Computed values

Task: estimate the MS2 result for IrPtSi2 (space group Pmn21, no. 31).
Answer: mean density of states in a window of roughly ±0.4 eV centred on EF 0.142 states/eV per atom

Q: What does DFT-PBE give for Mg_{Sc} in C15 ScIr2 (space group Fd-3m, no. 227) (1 in 8)?
A: The mean density of states in a window of roughly ±0.4 eV centred on EF is 0.790 states/eV per atom.

Task: estimate the DFT-PBEsol result for a neutral N interstitial in B20 NiSi (space group P213) (32-atom cell).
Answer: mean density of states in a window of roughly ±0.4 eV centred on EF 0.341 states/eV per atom

Q: What does DFT-PBE give for MgCo6P4 (space group P-6m2)?
A: The mean density of states in a window of roughly ±0.4 eV centred on EF is 0.599 states/eV per atom.

Q: What does DFT (LDA) give for cobalt pentlandite (Co9S8)?
A: The mean density of states in a window of roughly ±0.4 eV centred on EF is 0.413 states/eV per atom.

Task: estimate the LAK result for ReWMoO9 (space group P2/m, no. 10).
Answer: mean density of states in a window of roughly ±0.4 eV centred on EF 0.136 states/eV per atom

Q: What does revPBE give for V_{O}⁰ (next to 2 Li and 4 Mg) in LiMg6MnO8 (space group P4/mmm, no. 123) (32-atom cell)?
A: The mean density of states in a window of roughly ±0.4 eV centred on EF is 0.131 states/eV per atom, the electron spin polarization in an energy window around EF is 39.00 %, the net spin magnetisation per cell is 9.095 μB and the largest local magnetic moment (spin contribution) is 4.060 μB.

Task: estimate the DFT-PBE result for Ge_{Tl} in TlBi2 (space group P6/mmm, no. 191) (1 in 12) (remark: doubtful).
Answer: mean density of states in a window of roughly ±0.4 eV centred on EF 0.464 states/eV per atom

Task: estimate the BLYP result for a (100)-oriented TiGeSi surface (space group Fdd2, no. 43) (4.9 Å film).
Answer: mean density of states in a window of roughly ±0.4 eV centred on EF 0.556 states/eV per atom

Q: What does DFT-PBE give for La8Te (space group P-62m, no. 189)?
A: The mean density of states in a window of roughly ±0.4 eV centred on EF is 1.288 states/eV per atom.

Q: What does rev-vdW-DF2 give for S_{N} (site 6 of 8) in W2NbCrN4 (space group P3m1, no. 156) (12.5% S)?
A: The mean density of states in a window of roughly ±0.4 eV centred on EF is 0.532 states/eV per atom.

Task: estimate the DFT (LDA) result for a two-dimensional (2D) nanosheet of WRe2S6 (remark: doubtful).
Answer: mean density of states in a window of roughly ±0.4 eV centred on EF 0.724 states/eV per atom

Q: What does DFT-PBE give for V_{As}⁰ in ordered NbAs0.5P0.5 (space group Imm2, no. 44) (under +2% of biaxial strain in the (001) plane ({001} on the underlying tetragonal axes), 36-atom cell)?
A: The mean density of states in a window of roughly ±0.4 eV centred on EF is 0.432 states/eV per atom.

Task: estimate the DFT (LDA) result for Sb_{Ge} (site 2 of 6) in PbSi5Ge6 (space group P3m1, no. 156) (1 in 18) (remark: doubtful).
Answer: mean density of states in a window of roughly ±0.4 eV centred on EF 0.208 states/eV per atom

Q: What does DFT (LDA) give for Cd2NF (space group R-3m) (remark: doubtful)?
A: The mean density of states in a window of roughly ±0.4 eV centred on EF is 0.129 states/eV per atom.

Task: estimate the DFT-PBEsol result for SrInAl2Sb (space group P3m1, no. 156).
Answer: mean density of states in a window of roughly ±0.4 eV centred on EF 0.308 states/eV per atom